Computed values

formula, space group, functional, result
TiHf2O6, "Pbcn, #60", r2SCAN, density 8.08 g/cm³; energy above competing phases 22 meV/atom; cohesive energy 7.45 eV/atom
In4Pd4Sr3, "Immm, #71", r2SCAN, density 7.24 g/cm³; energy above competing phases 12 meV/atom; cohesive energy 3.55 eV/atom; states at Fermi level 0.42 per eV per atom
Ca7Sn16NbO32, Cm, r2SCAN, density 5.42 g/cm³; energy above competing phases 159 meV/atom; cohesive energy 4.95 eV/atom
Ga2Ca3O6, "Pmc2_1, #26", r2SCAN, density 4.45 g/cm³; energy above competing phases 84 meV/atom; cohesive energy 5.30 eV/atom
CaZn4O5, Cmc21, r2SCAN+rVV10, density 5.02 g/cm³; energy above competing phases 61 meV/atom; cohesive energy 4.23 eV/atom
Cd23Hg8AgTe32, "P-42m, #111", r2SCAN+rVV10, density 6.30 g/cm³; energy above competing phases 12 meV/atom; cohesive energy 2.27 eV/atom; states at Fermi level 0.19 per eV per atom
Al4Cu8La, "I4/mmm, #139", r2SCAN, density 6.71 g/cm³; energy above competing phases 88 meV/atom; cohesive energy 4.06 eV/atom; states at Fermi level 0.49 per eV per atom
Pd6Ca2Sb, "Fm-3m, #225", r2SCAN, density 7.90 g/cm³; energy above competing phases 42 meV/atom; cohesive energy 4.11 eV/atom; states at Fermi level 0.50 per eV per atom